With MACE-MPA-0 (machine-learned potential), we obtain for MgCdAs2O7 [C2] a mean atomic volume of 14 A^3/atom. With MACE-MPA-0 (machine-learned potential), we obtain for ordered Cd0.25Zn0.75O [P-4m2] a mean atomic volume of 13 A^3/atom.